First-principles data

Mo₄WAl in C2/m, +1% biaxial strain in the (001) plane
functional: HSE06
V/N: 16 Å3/atom

Fe₁₀CoPt in P1̄
functional: HSE06
V/N: 13 Å3/atom

Ba₅BiAsO₂ in Cm
functional: SevenNet-0+D3(BJ) (machine-learned potential)
V/N: 33 Å3/atom

Li₂YScSe₄ in P2/m
functional: LDA
V/N: 20 Å3/atom

In4Ga2Se5S in P3m1, +2.4% uniaxial strain along [1-100], other dimensions held
functional: HSE06+D3
remark: doubtful: a control may not isolate what it is meant to, or may not be quite as described
calculated bandgap energy: 1.1 eV

C₈H₁₀N₂O₃ in Cc
functional: DD-r²SCANH
calculated Eg (direct): 5.202 eV

Be4FeSn in F-43m
functional: BEEF-vdW
lowest optical phonon frequency at Γ (imaginary shown as negative): 195.9 1/cm

Sr2AlNbO6 in Fm-3m, -3% biaxial strain in the (001) plane
functional: HSE06+BSE
binding energy of the first direct exciton: 0.500 eV
n(589 nm) with excitonic effects: 2.179

TiIrCuIn in F4̄3m, on the lattice of ZrIrCuIn
functional: r2SCAN
mean nearest-neighbor separation: 2.804 Å
Ti-site bond length averaged over the 8 nearest neighbours: 2.804 Å

MgZn₃O₄ in Pm, +0.75% uniaxial strain along [001]
functional: PBEsol
distance from O to its farthest first-shell neighbor: 1.993 Å
avg. transverse strain εT: -0.273 %

InAl₄As₄Sb in I4̄m2
functional: r2SCAN
median optical transition energy E_med: 4.443 eV

Nb₂SnS₆ in C2/m
functional: r²SCAN+rVV10
V/N: 21 Å3/atom